Task: estimate the HISS result for Mn$_2$FeSi (F$\bar{4}$3m) (remark: not the ground state; doubtful: the cell isn't fully relaxed; without LO-TO splitting).
Answer: highest phonon wavenumber at q = 0 (without LO–TO splitting) 243 cm⁻¹

Task: estimate the r2SCAN meta-GGA result for Ag$_2$LaAs$_2$ (P$\bar{3}$m1) (with the lattice vectors of Mg$_2$LaAs$_2$).
Answer: density of states within about 0.2 eV of the Fermi energy 0.592 states/eV per atom, direction-averaged ω$_p$ 3.898 eV, basal-plane Drude plasma energy ħω_p 3.985 eV, c-axis Drude plasma frequency 3.718 eV, direction-averaged resistivity scaling figure of merit (ρ$_{0λ}$) 17.08 10⁻¹⁶ Ω m² and ab-plane ρ × λ 16.86 10⁻¹⁶ Ω m²

Q: What does HISS give for Ru$_2$SiP (P4/mmm)?
A: The computed VBM–CBM gap is 0.0 eV.

Task: estimate the r2SCAN+rVV10+SOC result for Tl$_2$Pb$_2$S$_3$ (C2/m) (+1% (001) biaxial strain).
Answer: volume per atom 28 Å³/atom

Q: What does DFT (PBEsol) give for Mg2ZnO3 (I4/mmm)?
A: The lowest optical phonon frequency at Γ (imaginary shown as negative) is 159.9 cm⁻¹, the lattice thermal conductivity (κ$_{xx}$ + κ$_{yy}$ + κ$_{zz}$)/3 at room temperature is 18.62 W/m-K, the κ$_{lat}$ ⊥ c at room temperature is 21.06 W/m-K and the Tr(κ$_L$)/3 at room temperature with zero isotopic mass variance is 19.21 W/m-K.

Q: What does DFT-LDA give for chalcopyrite CdSnAs$_2$ (remark: without LO-TO splitting)?
A: The highest phonon wavenumber at q = 0 (without LO–TO splitting) is 227 cm⁻¹.

Task: estimate the DFT (PBEsol) result for LaZnGe (P6/mmm).
Answer: incompressibility 68 GPa

Task: estimate the DFT-LDA result for TiNb$_2$Ir$_9$ (P$\bar{3}$m1).
Answer: volume per atom 14 Å³/atom

Task: estimate the HSE12s result for Mg$_4$Pt$_3$AuGa$_2$ (C2) (+1% (001) biaxial strain).
Answer: computed VBM–CBM gap 0.0 eV

Task: estimate the DFT-LDA result for KLi$_2$F$_3$ (Immm).
Answer: lowest optical phonon frequency at Γ (imaginary shown as negative) 140.4 cm⁻¹

Task: estimate the HSE06 hybrid DFT result for CdHfN$_2$ (R$\bar{3}$m) (+0.8% (0001) biaxial strain).
Answer: computed VBM–CBM gap 2.8 eV

Q: What does B3LYP+SOC give for Rb$_2$CdF$_2$Cl$_2$ (I4/mmm)?
A: The computed VBM–CBM gap is 5.4 eV.

Q: What does r2SCAN meta-GGA give for Sn$_5$GeSi$_3$C$_3$ (Cm)?
A: The volume per atom is 21 Å³/atom.

Task: estimate the GFN1-xTB (tight binding) result for ZrMoS$_4$ (R3m) (remark: doubtful: it relaxed to a cell whose proportions differ from the given one's by over 8%).
Answer: lowest optical phonon frequency at Γ (imaginary shown as negative) 24.31 cm⁻¹

Q: What does rev-vdW-DF2 give for CsRb$_3$I$_8$ (Cm)?
A: The computed smallest direct gap is 1.274 eV.

Q: What does r2SCAN meta-GGA give for Cl2 Cs1 Na1 (P4/nmm, tetragonal)?
A: The m$_e$* is 0.42 m0.

Q: What does r2SCAN meta-GGA give for BaRhIrAl$_2$ (I$\bar{4}$m2) (with the lattice vectors of BaRhIrSn$_2$)?
A: The nearest-neighbor distance averaged over all atoms is 2.704 Å and the average distance from the Al site to its 4 nearest neighbors is 2.444 Å.

Q: What does DFT (PBEsol) give for CaBe5P4 (P-3m1)?
A: The directional harmonic mean hole mass ⟨1/m$_h$*⟩⁻¹ is 0.354 m0.

Q: What does HSE06 hybrid DFT give for PtAg$_3$ (Pm$\bar{3}$m)?
A: The volume per atom is 17 Å³/atom.

Q: What does PBEsol+DMFT give for V$_3$Co$_4$Zn (R$\bar{3}$m)?
A: The highest long-lived on-site d-electron moment in the paramagnetic (PM) phase is 0.803 μ_B, the largest instantaneous d-shell magnetic moment is 1.938 μ_B and the quasiparticle mass renormalisation is 2.043.

Experiment gives CdO (rocksalt, Fm-3m) a band gap of 0.84 eV (300 K, indirect).
Task: estimate the HISS result for wurtzite CdO.
Answer: computed VBM–CBM gap 1.9 eV

Q: What does r2SCAN meta-GGA give for Hg$_2$Mg$_4$SeTe$_5$ (P3m1) ([11$\bar{2}$0] axis strained uniaxially by +0.8%)?
A: The lowest optical phonon frequency at Γ (imaginary shown as negative) is 15.85 cm⁻¹.

Task: estimate the PET-MAD-S 1.6 (machine-learned potential) result for HfAu$_4$Zn (Cmmm) (remark: without LO-TO splitting).
Answer: highest phonon wavenumber at q = 0 (without LO–TO splitting) 148 cm⁻¹

Task: estimate the DFT-LDA result for La$_2$Sc$_4$InGa$_5$ (I4/mmm) (remark: doubtful: it includes the strain energy of another functional's geometry).
Answer: formation energy from the elements -0.6 eV/atom